First-principles data

aluminum(III) oxide (Al<sub>2</sub>O<sub>3</sub>) (R-3c, #167), corundum phase, strained along the (10-10) normal, zero transverse strain | HSE06 on r2SCAN geometries (remark: not checked against measurements) | ideal uniaxial strength at zero transverse strain (estimated at the strain where the r2SCAN stress peaks): 37.6 GPa
gallium mononitride (GaN) (P6<sub>3</sub>mc, #186), wurtzite phase, strained uniaxially along the (0001) normal, zero transverse strain | RPBE (remark: not checked against measurements) | σ<sub>ideal</sub> (uniaxial strain, first true-stress peak): 25.4 GPa | critical engineering strain ε<sub>c</sub> at peak tensile stress: 12 %
titanium(III) nitride (TiN) (Fm-3m, #225), uniaxial strain ⊥ (100), zero transverse strain | RPBE (remark: not checked against measurements; in r2SCAN an instability sets in before the peak) | σ<sub>ideal</sub> (uniaxial strain, first true-stress peak): 31.6 GPa | critical engineering strain ε<sub>c</sub> at peak tensile stress: 15 %
elemental ruthenium (Ru) (P6<sub>3</sub>/mmc, #194), uniaxial strain ⊥ (0001), zero transverse strain | DFT (PBEsol) (remark: not checked against measurements; in r2SCAN an instability sets in before the peak) | σ<sub>ideal</sub> (uniaxial strain, first true-stress peak): 59.2 GPa | critical engineering strain ε<sub>c</sub> at peak tensile stress: 18 %